DFT results

The initial uptake of tricarbonyl(trimethylenemethane)ruthenium with no inhibitor on bare Ru(0001) versus β-Si3N4(0001) with 6.0 Cl and 6.0 NH per nm² (precursor gas at 10 Pa) was studied in transition-state theory on optB88-vdW//r2SCAN+rVV10 (no better than guessing on published processes) (remark: r2SCAN+rVV10 missed its lab check on sticking probabilities; first steps on ideal surfaces, not a film's selectivity; this approach missed its lab check on selectivity; uptake on Ru(0001) may be too high), where its log10 relative uptake rate of Ru(0001) with respect to the chlorinated surface of Si3N4 at 150 °C equals 19.1, its log10 relative uptake rate of Ru(0001) with respect to the chlorinated surface of Si3N4 at 250 °C equals 16.1 and its log10 relative uptake rate of Ru(0001) with respect to the chlorinated surface of Si3N4 at 350 °C equals 14.0.